First-principles data

reduced-density amorphous InGaZnO4 (ρ = 5.24 g cm⁻³), O atom (bonded to 1 In, 1 Ga and 2 Zn at 1.91 to 2.27 Å), quenched sample no. 6, free of defects
functional: r²SCAN
remark: such values missed their lab check; a learned potential made the glass
quadrupole coupling C_Q of ¹⁷O: -3.76 MHz
field-gradient asymmetry η: 0.17